Computed values

Compound, Symmetry, Case, Method, Remark, Result, lab value
amorphous Al0.7Ta0.3O1.8 on SiGe3, -, -, r²SCAN, a learned potential made the glass; this method failed its lab check, insulator density 4.653 g/cm³; insulator's optical permittivity 3.093, -
monoclinic manganese chromium selenide (MnCrSe4), P2/m, -, r2SCAN + SOC, -, magnetic anisotropy constant 0.20 MJ/m³, -
orthorhombic ytterbium platinum germanide (YbPtGe2), Immm, -, r²SCAN, -, field gradient Vzz (Pt) -12.6 ×10²¹ V/m²; field gradient's asymmetry (Pt) 0.85, -
BeS, R3m, -, r²SCAN, -, largest Pockels coefficient 0.29 pm/V; largest n3r 3.19 pm/V; largest n3r over the permittivity along the field 0.45 pm/V, -
trigonal barium bismuth oxide (BaBi2O6), P-31m, "bismuth-site tungsten, in equilibrium with the host's decomposition products", r2SCAN with HSE06 band edges, -, formation energy with Fermi level at valence band top (charge +1) -0.96 eV, -
hexagonal intermetallic TaCuAu, P-6m2, 197Au Mössbauer effect, r²SCAN, -, quadrupole splitting (Au) 1.48 mm/s; field gradient Vzz (Au) 13.9 ×10²¹ V/m²; field gradient's asymmetry (Au) 0.00, -
P3221 SiO2(10-10) on R-3 ZnPtF6(01-12), -, -, r2SCAN+rVV10, -, shortest distance across 1.71 Å; interface dipole 0.89 eV, -
Zr33.33O66.67 glass, -, cobalt interstitial, HSE, this method failed its lab check; a learned potential made the glass, standard deviation over sites of the transition level above valence band (+4/+3) 0.46 eV; standard deviation over sites of the transition level above valence band (+4/+2) 0.14 eV, -
monoclinic intermetallic Ca8InGa2, C2/m, -, r²SCAN, -, field gradient Vzz (In) 5.36 ×10²¹ V/m²; field gradient's asymmetry (In) 0.46; quadrupole coupling size (In) 100 MHz; highest NQR line (In) 16.4 MHz, -
trigonal thallium silver rhodium fluoride (TlAgRhF6), P312, -, r²SCAN, -, nearest neighbours (Rh–F) 1.93 Å; nearest neighbours (Ag–F) 2.40 Å; nearest neighbours (Tl–F) 2.73 Å, -
Rh2O3(II)-type Fe2O3, -, -, r²SCAN, -, Neel temperature 701 K; mean field temperature 908 K; Curie Weiss temperature -1260 K; magnon bandwidth 119 meV; fastest magnon speed 40 km/s; slowest magnon speed 30 km/s, "Fe2O3 (hematite (α), R-3c): Néel temperature 675 °C; Fe2O3 (hematite, R-3c): Curie-Weiss temperature -2940 K"
monoclinic intermetallic AgAuZn2, Cm, 197Au Mössbauer effect, r²SCAN, -, quadrupole splitting (Au) -0.62 mm/s; field gradient Vzz (Au) -5.85 ×10²¹ V/m²; field gradient's asymmetry (Au) 0.02, -
monoclinic Hg2AsP2Cl, C2/c, -, r²SCAN, -, field gradient Vzz (Hg) -53.9 ×10²¹ V/m²; field gradient's asymmetry (Hg) 0.21; quadrupole coupling size (Hg) 505 MHz; highest NQR line (Hg) 254 MHz, -
triclinic calcium iron molybdenum oxide (Ca3Fe4Mo6O24), P-1, -, r²SCAN, -, Curie temperature 103 K; mean field temperature 248 K; Curie Weiss temperature 7.8 K; magnon bandwidth 209 meV; spin wave stiffness 67 meV Å²; exchange stiffness 0.69 pJ/m, -
NASICON-type NaSn2(PO4)3, R-3c, "tin-site aluminum, at the chemical potential limit most favorable to the defect", r2SCAN with HSE06 band edges, further charges may be stable, formation energy with Fermi level in mid gap 0.46 eV, -
Rb8I4Br3, C2/m, -, r2SCAN+rVV10 shifted to the HSE06 gap, -, refractive index at 589 nm (at 22° from a) 1.32; refractive index at 589 nm (at 67° from c) 1.51; refractive index at 589 nm (along b) 1.52, -